Calculated properties

According to r2SCAN+SOC, AgAlSnTe4 (I-4, No. 82) has a spin splitting ΔEVB of 0.00 meV, a valence-band spin-splitting coefficient α of 0.12 eV Å, a spin splitting of the conduction band of 0.00 meV and a spin-splitting strength α in the conduction band of 0.13 eV Å.

According to r²SCAN, K2EuBe2F8 (R-3m, No. 166) has a μ_0M_s of 0.48 T.

At the r²SCAN level, MoPd2Pt3 (Cmmm, No. 65) (remark: metallic, and in good metals electrons carry most of the heat) shows a bulk-to-shear modulus ratio of 2.61, a speed of longitudinal sound waves of 4.79 km/s, a vt of 2.41 km/s, a mean sound velocity vm of 2.70 km/s, a Debye temp. of 326 K and an amorphous limit of the lattice thermal conductivity of 0.88 W/mK.

At the r²SCAN level, europium(III) fluoride (EuF3) (Pnma, No. 62) shows a c-axis hole mass mh,c of 16 m_e, a hole effective mass along the a axis of 31 m_e and a hole effective mass along the b axis of 46 m_e.

At the r²SCAN level, Zr12RhIn3 (P4/mmm) shows a theoretical Eg of 0.00 eV.

According to r²SCAN, mercury titanate (HgTiO3) (R-3c, No. 167) has an electron effective mass of 0.47 m_e.

According to r²SCAN, MoBe12 (I4/mmm, No. 139) has a Drude plasma frequency of 4.03 eV, a Fermi velocity vF (rms) of 6.63 ×10⁵ m/s, a resistivity–mean free path product (ρλ) of 23.0 ×10⁻¹⁶ Ω m², a minimum plasma frequency of 3.50 eV, a largest intraband plasma frequency of 4.93 eV and a resistivity scaling figure of merit ρλ for the best axis of 16.3 ×10⁻¹⁶ Ω m².

According to r²SCAN, Rb3SrPb2F9 (P-3m1, No. 164) has an avg. Bader vol. (Rb) of 30.0 Å^3, an avg. Bader vol. (Sr) of 17.0 Å^3, an avg. Bader vol. (Pb) of 21.3 Å^3 and an avg. Bader vol. (F) of 19.2 Å^3.

At the r2SCAN+U level, RaFeTeO6 (P312, No. 149) shows an absolute local spin moment on Fe including SOC of 3.42 μB and a total spin moment (SOC included) of 4.00 μB per formula unit.

At the r2SCAN+rVV10 level, C16H20CoN14 (P-1, No. 2) shows a N–H nearest-neighbor distance of 1.02 Å, a C–H nearest-neighbor distance of 1.09 Å, a C–N nearest-neighbor distance of 1.17 Å and a Co–N nearest-neighbor distance of 2.06 Å.

At the r²SCAN level, LaAsO3 (R3m, No. 160) shows a shear modulus μ of 11.8 GPa, a tensile modulus of 32.9 GPa, a Poisson's ratio of 0.39, a density ρ of 4.31 g/cm3, a B of 27.0 GPa and a universal anisotropy index A^U of 5.3.

According to r²SCAN, La3Ni7Ag2 (R-3m, No. 166) has an unscreened free-carrier plasma energy ħω_p of 2.67 eV, a minimum unscreened plasma energy over polarizations of 2.26 eV, a lowest bulk plasmon energy of 9.56 eV, a plasmonic FOM (−Re ε/Im ε) at 633 nm of 0.11, a solar energy absorption of an opaque layer of 40 % and a visible light transmittance of a 10 nm film of 22 %.

At the r²SCAN level, Mg2ZnSb2 (Ibam, No. 72) (remark: metallic, and in good metals electrons carry most of the heat) shows a bulk-to-shear modulus ratio of 2.07, a speed of longitudinal sound waves of 4.01 km/s, a vt of 2.17 km/s, a mean sound velocity vm of 2.42 km/s, a Debye temp. of 250 K and an amorphous limit of the lattice thermal conductivity of 0.56 W/mK.

According to r²SCAN, SrNi4Sb2 (R-3m, No. 166) has an E_form of -0.38 eV atom⁻¹.

At the r2SCAN+U level, Rb2MnTeO6 (P-31c, No. 163) shows a me* (DOS) of 11 m_e, a NC (300 K) of 8.9e+20 cm^-3, an energy offset of the next same-spin conduction band of 0.00 eV, a mh of 11 m_e, a hole density-of-states effective mass of 11 m_e and a VB effective density of states at room temperature of 8.7e+20 cm^-3.

At the r2SCAN+rVV10 level, Tl3NdY2Se6 (C2/m, No. 12) shows an a-axis electron effective mass of 0.52 m_e, an electron effective mass along the b axis of 0.58 m_e and a me* (⊥ ab) of 6.0 m_e.

At the r2SCAN+rVV10 level, RbLa2CuSe3S (Cmcm) shows a mean energy of the filled copper 3d states measured from the valence band edge of -1.48 eV, an occupation n_4p per Se atom of 4.8, a mean energy of the filled selenium 4p states measured from the valence band edge of -2.14 eV, an occupation n_3p per S atom of 4.9 and a mean energy of the filled sulfur 3p states measured from the valence band edge of -2.60 eV.

At the r²SCAN level, CaNiCu11 (C2/m, No. 12) shows an interband part of Im ε(ω) at a photon energy of 0.5 eV of 94, an interband part of Im ε(ω) at a photon energy of 0.75 eV of 56, an interband part of Im ε(ω) at a photon energy of 1 eV of 39, an interband part of Im ε(ω) at a photon energy of 1.25 eV of 25, an interband part of Im ε(ω) at a photon energy of 1.5 eV of 18 and an interband part of Im ε(ω) at a photon energy of 2 eV of 13.

At the r²SCAN level, AuHf4N3 (P63/mmc) shows a L* value of 83, a colour parameter a* of 3, a b* value of 4 and a C* of 5.

At the r2SCAN+U+rVV10 level, Co9FeO20 (P-1, No. 2) shows a bulk-to-shear modulus ratio of 1.87, a speed of longitudinal sound waves of 5.17 km/s, a vt of 2.89 km/s, a mean sound velocity vm of 3.21 km/s, a Debye temp. of 444 K and an amorphous limit of the lattice thermal conductivity of 1.3 W/mK.

At the r2SCAN+rVV10 level, K4AgAt3 (Cmmm, No. 65) shows a me* along c of 0.29 m_e, an electron effective mass along the b axis of 0.68 m_e and an a-axis electron effective mass of 1.4 m_e.

At the r2SCAN+rVV10 shifted to the HSE06 gap level, CsSbH2Cl8 (P-1) shows a static index of refraction (electronic only) of 1.75, an ε_inf of 3.08, an index of refraction at 589 nm of 1.79, an optical birefringence (λ → ∞) of 0.051, an optical birefringence at 589 nm of 0.052 and a reciprocal dispersive power of 26.

According to r2SCAN+SOC, C11H14Cl2N2Sn (P-1, No. 2) has a spin splitting ΔEVB of 0.00 meV, a valence-band spin-splitting coefficient α of 0.00 eV Å, a spin splitting of the conduction band of 0.00 meV and a spin-splitting strength α in the conduction band of 0.00 eV Å.

At the r2SCAN shifted to the HSE06 gap level, orthorhombic thallium(I) nitrate shows a refractive index for 589 nm light polarised parallel to the a-axis of 1.95, a refractive index along the b axis at 589 nm of 1.90 and a nc(589 nm) of 1.97. As measured, TlNO3 (Pnma) has a refractive index of 1.817 (orthorhombic, at 589 nm).

According to r2SCAN+U+rVV10, RbFeBr4 (P21/m) has an energy offset ΔE to the next same-spin valence band of 0.08 eV.

According to r²SCAN, Ag4Zn5 (I4/mmm) has an Ag-site Vzz of 1.07 ×10²¹ V/m² and an Ag quadrupolar asymmetry parameter ηQ of 0.96.

At the HSE06 level, ZnMoPoO6 (P21212) shows a theoretical Eg of 4.04 eV.

According to r2SCAN+U+rVV10 shifted to the HSE06 gap, CuMn5Cl12 (C2/m, No. 12) has a theoretical absorption onset relative to the band gap of 0.08 eV, a threshold energy for direct absorption of 10 per micrometer of 7.04 eV, a direct contribution to the absorption coefficient at 589 nm of 0.90 per μm and an ideal solar cell efficiency for a 0.5 μm thick absorber with direct absorption only of 16.3 %.

At the r2SCAN+rVV10 level, Ge2O3(SO4) (Pmn21) shows a bulk-to-shear modulus ratio of 1.82, a speed of longitudinal sound waves of 3.60 km/s, a vt of 2.03 km/s, a mean sound velocity vm of 2.26 km/s, a Debye temp. of 279 K and an amorphous limit of the lattice thermal conductivity of 0.73 W/mK.

At the r2SCAN+U level, Ce2Ge3O9 (P-1, No. 2) shows an effective mass of electrons at an angle of 14° to [1−10] of 0.46 m_e, an electron effective mass in a direction tilted 27 degrees from the a axis of 0.49 m_e and a conduction-band effective mass at 11° from the normal to the (001) plane of 0.83 m_e.

According to r²SCAN, Ba2LaCu3O6 (P4/mmm, No. 123) has a K0 of 101 GPa.

At the r2SCAN+SOC level, PbH3SBr3 (Cm, No. 8) shows a spin splitting ΔEVB of 45 meV, a spin splitting of the conduction band of 42 meV and a spin-splitting strength α in the conduction band of 0.36 eV Å.